Simulation summary

Q: What does PBE give for Ni (Fm-3m)?
A: The density of states within about 0.2 eV of the Fermi level is 1.696 states/eV per atom, the mean Fermi velocity is 2.814 10⁵ m/s, the spin polarisation near the Fermi level is -79.52 %, the shear modulus (Hill average) is 97.65 GPa, the Young's modulus (Hill average) is 252.9 GPa and the elastic constant C11 is 287.0 GPa.
In experiments on it, the shear modulus is 77 GPa (annealed), the Young's modulus is 200 GPa (fcc) and the C11 is 250 GPa (298 K).

Task: estimate the r2SCAN result for CuRuRhNiAl4 (Pmm2) (+1.5% shear strain between [100] and [010]).
Answer: density of states within about 0.2 eV of the Fermi level 0.430 states/eV per atom, energy relative to the unstrained cell 1.185 meV/atom and shear stress 1.962 GPa

Task: estimate the PBE result for monoclinic PtPd$_2$NiSi$_4$ (Pm) (-2.4% biaxial strain in the (001) plane).
Answer: density of states within about 0.2 eV of the Fermi level 0.307 states/eV per atom, energy relative to the unstrained cell 13.08 meV/atom and mean in-plane stress, positive in tension -6.034 GPa

Task: estimate the PBE result for a 2D sheet of MoReSe$_3$S.
Answer: density of states within about 0.2 eV of the Fermi level 0.449 states/eV per atom